Simulation summary

1. gas-phase dissociative ionization e⁻ + P(iPr)3 → P(iPr)2⁺ + iPr + 2 e⁻: r²SCAN-D4//ωB97X-D3(BJ) (remark: not checked against measurements) thermochemical threshold at 0 K 9.58 eV
2. a-In-Zn-O (cation ratio In:Zn = 1:5), Zn atom (bonded to 4 O; 3.56 Å from the defect) at an O vacancy holding one H (charge +1; as H on metal; the missing O was bonded to 2 In and 2 Zn; nearest metals Zn at 1.9 Å, In at 2.2 Å, In at 2.4 Å, Zn at 2.7 Å and Zn at 3.6 Å): LAK on r²SCAN geometries (remark: such values missed their lab check; a learned potential made the glass) ⁶⁷Zn NMR quadrupolar coupling parameter C_Q 14.0 MHz
3. amorphous 2:3:1 indium-gallium-zinc oxide, Ga atom (bonded to 4 O; 2.97 Å from the defect) at interstitial H (charge -1; as H on metal; nearest metals In at 1.9 Å, In at 1.9 Å, In at 2.8 Å, Ga at 3.0 Å and Ga at 3.1 Å): HSE06 on r²SCAN geometries (remark: such values missed their lab check; a learned potential made the glass; usually not the lowest form at this charge; includes a lasting rearrangement of the glass) C_Q(⁷¹Ga) -14.7 MHz
4. Ir(111) (clean), band of the C-H stretch of CH bonded to two C, Ir and Ru (one mode per cell) at the reacting site after the step Ru(EtCp)2 → C14H17Ru* + H* (Ru(EtCp)2 dissociates at a C-H bond of an ethyl's CH3), cell covering 1.0 square nanometres: r²SCAN+rVV10 (remark: such values missed their lab check in r2SCAN+rVV10; the product may have lower forms) harmonic vibrational wavenumber ν̃ 2562 cm⁻¹, Morse-estimated fundamental ν01 2384 cm⁻¹, harmonic band position after H → D exchange 1889 cm⁻¹
5. C-type Y2O3, Hf_{Y}-H_{i} associate, charge +1, spin 1/2, on the Y site with 6 O at a mean 2.28 Å, about C1 symmetry, nucleus: Hf with 6 O at 2.11 to 2.12 Å, part of the defect, 4.42 Å from the atom with the most spin: PBEsol on HSE06 geometries (remark: this charge is never the stable one; the isotropic part lacks core polarization) A_iso(¹⁷⁷Hf) 7.16 MHz, ¹⁷⁷Hf anisotropic hyperfine parameter b (A∥ = a + 2b) 0.76 MHz
6. beta-Ga2O3, Mn_{Ga}, charge -1, spin 5/2, on the Ga site with 6 O at a mean 2.00 Å, about Cs symmetry, nucleus: O with 2 Ga at 1.80 to 1.89 Å and 1 Mn at 2.09 Å, 2.09 Å from the atom with the most spin, mean of 2 alike: DD-PBE0 on HSE06 geometries a_iso(¹⁷O) -8.40 MHz, ¹⁷O anisotropic HFCC A_aniso (A∥ = A_iso + 2A_aniso) -1.11 MHz, ¹⁷O NQCC -4.81 MHz, ∫(ρ↑ − ρ↓) dV over the atom's Voronoi cell 0.060 electrons
7. amorphous In-Ga oxide (In:Ga = 2:1), O atom (bonded to 1 In and 2 Ga; 3.30 Å from the defect) at an O vacancy (charge 0; the missing O was bonded to 2 In and 1 Ga; nearest metals Ga at 1.6 Å, In at 1.9 Å, In at 2.6 Å, Ga at 3.1 Å and In at 3.6 Å): r²SCAN (remark: such values missed their lab check; a learned potential made the glass) ¹⁷O quadrupolar coupling constant C_Q 4.98 MHz, ηQ 0.67
8. GaN, Al_{Ga}-N_{i} associate, charge state +3: r²SCAN mean Bader charge on 3 Ga atoms at 3.5 Å from the defect centre 1.56 e, mean Bader charge on 2 N atoms at 4.9 Å from the defect centre -1.58 e
9. bare monoclinic ZrO2(-111), O atom (bonded to 2 O, and to Zr of the surface) of intact adsorbed O3, coverage 0.75 per nm²: r²SCAN ΔSCF on r²SCAN+rVV10 geometries (remark: its lab check passed, but had no case like this) initial-state contribution to the substrate-referenced oxygen 1s binding-energy shift 4.43 eV
10. H elimination from adsorbed SiH2I2 to adsorbed SiHI2 on Si-terminated RhSi(011) (MnP-type, lattice axes b < a < c) carrying 10.1 F/nm², 1.58 nm² of surface per periodic cell: r²SCAN+rVV10//rev-vdW-DF2 (remark: the same calculation in rev-vdW-DF2 missed its lab check on clean surfaces' barriers; the layer has a lower arrangement that the search missed; the barrier may be too high, as the path starts above the reactants' lowest state; the surface itself rearranges; counts from the reactant's rearranged layer; the top may be too high, as its layer is in a higher form than the reactant's; may include a further rebuilding of the surface; the clean surface's value is doubtful) coverage-induced shift of the transition-state energy from its clean-surface value, both relative to the gas phase 1.73 eV
11. bare diamond(100), with symmetric dimers (2×1), surface C atom (bonded to H and 3 C; 0.1 Å above the adsorbate-free surface's top heavy atom) beside reacted H2O (split into OH (on C) and H (on C)), θ = 0.99 nm⁻²: r²SCAN ΔSCF on r²SCAN+rVV10 geometries (remark: other products may be lower) binding energy Eb of the carbon 1s level with respect to the vacuum level of the surface without adsorbates (calibrated to one measured line) 290.46 eV, ΔBE(C 1s) vs. the substrate peak -0.49 eV, initial-state contribution to the substrate-referenced carbon 1s binding-energy shift -0.75 eV, C 1s XPS shift due to final-state effects, measured from the substrate's own peak 0.26 eV
12. interstitial O near the a-Al2O3/a-In3GaZn2O8 interface, depth 0.3 Å in amorphous Al2O3 measured from interface 1, bonds to 3 Al in the 0 charge state and to 3 Al and 1 In in the -2 state: HSE (remark: one site in one model; the defect moves or rebonds away from this site; its depth differs with its charge) net spin moment of the cell at charge -1 1 Bohr magnetons, shortest bond distance from the O atom, to a neighbouring Al, charge state -1 1.783 Å, intrinsic atomic orbital (IAO) partial charge of O in charge state -1 -0.90 e, Hirshfeld spin on the main spin-bearing atom, O, q = -1 0.57 Bohr magnetons
13. θ-TaN(0001), with a full layer of NH in the places of the next N, adsorbed product of the step N-TaCl4* + NH2 → N-TaCl3(NH2)* + Cl (earlier: TaCl5 binds at N-H and loses Cl as HCl), θ = 1.12 nm⁻²: r²SCAN on r²SCAN+rVV10 geometries (remark: an idealized termination; the product may have lower forms) work function Φ of the adsorbate/substrate system 4.58 eV
14. (001) superlattice composed of the perovskites SrTiO3 and SrHfO3, 2 and 2 cation planes in turn, stress-free, space group Pmc21, pseudocubic axes a ≤ b, single domain at 0 K and fixed strain: r²SCAN+rVV10 with PBEsol's Born charges and ε∞ (remark: this method missed its lab check; the cell is polar, so this may be a frozen ferroelectric's response; omits the quantum motion that keeps real SrTiO3 non-polar) minimum eigenvalue of the total (electronic + ionic) dielectric tensor 30.6, intermediate principal component of the diagonalized static dielectric tensor 38.4, static dielectric constant κ along the highest-permittivity principal axis 42.3
15. (10-14) facet of CoCl2, reaction Co(OH)2* → Co vacancy + Co(OH)2(g) at a top Co atom (originally bonded to 5 Cl), simulation cell with a 1.49 nm² cross-section parallel to the surface: r²SCAN+rVV10 (remark: not checked against measurements; a structure isn't fully relaxed) etch product desorption energy 3.67 eV
16. ZrSiO4 [I4_1/amd], Sr_{Zr}: DD-RSH-CAM closest strontium–oxygen distance, charge state 0 2.26 Å, displacement of Sr from the lattice site in charge state 0 0.21 Å, closest strontium–oxygen distance, charge state -1 2.27 Å, displacement of Sr from the lattice site in charge state -1 0.09 Å, closest strontium–oxygen distance, charge state -2 2.33 Å, displacement of Sr from the lattice site in charge state -2 0.00 Å
17. Pd2Si [P-62m], dissolved Ir, element-rich limits at μi = μi(pure element) or where a vacancy formation energy reaches zero, other compounds neglected: RPBE on r²SCAN geometries (remark: the same calculation in r2SCAN missed its lab check) activation energy for Pd-vacancy-mediated diffusion at equilibrium under Pd-rich conditions, referenced to the most stable site 2.67 eV, Si-rich equilibrium activation enthalpy of diffusion via V_Pd, with its most stable site as the zero of energy 1.68 eV
18. 4H-SiC [P6_3mc], Be_{Si}-Mg_{Si} associate, h-site Si next to h-site Si, N↑ − N↓ equivalent to 1 μB with defect charge -1 and 0 μB with defect charge -2, not the ground-state form but a metastable one at charge -2: DD-r²SCAN (remark: the spin is unsure; such barriers missed their lab check, and real ones can be far lower) non-radiative electron-capture barrier by Marcus theory, starting from charge state -1 2.12 eV, hole capture barrier from Marcus theory (initial charge state -2) 0.51 eV
19. the reaction AlH2(acac)* → AlH(acac)* + H* on Al-terminated NiAl(100), acac: acetylacetonate: harmonic transition-state theory on optB88-vdW//rev-vdW-DF2 (remark: the same calculation in rev-vdW-DF2 missed its lab check on barriers) log10 of the backward rate constant in site⁻¹ s⁻¹ at 300 °C and unit coverages 10.4, base-10 logarithm of the reactive sticking coefficient at 300 °C 0.0
20. Ru(acac)2(CO)2 adsorbed on Ru(10-15) precovered with 1.2 acac per nm², 1.69 nm² cell, acac: acetylacetonate: rev-vdW-DF2 (remark: this method missed its lab check on clean surfaces) adsorbate binding energy (negative = attractive) -2.98 eV
21. Σ83 (735)[11-2] symmetric tilt grain boundary in rock-salt ZrN: r²SCAN (remark: not checked against measurements) separation energy 2.84 J m⁻²
22. CH2CHCH(CH2)O* → CH2CCH(CH2)O* + H* on Rh(100): rev-vdW-DF2 C-H separation at the saddle point for the dissociating bond 1.60 Å, magnitude of the imaginary frequency at the transition state in the rigid-slab approximation 770 cm⁻¹, net Bader charge of the adsorbate at the transition state -0.72 e, ΔE_ZPE‡ for the forward reaction -0.20 eV
23. RuO2 [P42/mnm], He migration by the interstitial mechanism, in the fastest direction, along [001]: r²SCAN+rVV10 + harmonic transition-state theory on rescaled r²SCAN geometries and vibrations (remark: not checked against measurements; run without spin, though r2SCAN would give the crystal moments; rough, as the barrier is comparable to kT) log₁₀[D(100 °C)/(m² s⁻¹)] -8.1, log₁₀[D(400 °C)/(m² s⁻¹)] -7.5, log₁₀[D(800 °C)/(m² s⁻¹)] -7.3, activation energy for diffusion from the Arrhenius slope at 400 °C 0.09 eV, log₁₀ of the diffusivity prefactor in m²/s at 400 °C -6.8
24. a-Ga-Zn-O (cation ratio Ga:Zn = 1:5), O atom (bonded to 4 Zn at 1.91 to 2.07 Å), defect-free quenched configuration #4: r²SCAN (remark: such values missed their lab check; a learned potential made the glass) ¹⁷O quadrupolar coupling constant C_Q -2.13 MHz, ηQ 0.76